Compound, System, Theory, Remark, Shortest bond from adsorbate Al to surface O [Å], Largest Δr(Al–C) upon adsorption [Å], Largest Δr(C–H) upon adsorption [Å]
"AlMe adsorbed on hydroxylated α-Al2O3(0001), with 15.3 bridging OH per nm²", "coverage 0.73 per nm², intact", r²SCAN+rVV10, "at best metastable, as a reacted form is lower in r2SCAN+rVV10; a bond of the surface opens", 2.05, 0.050, 0.004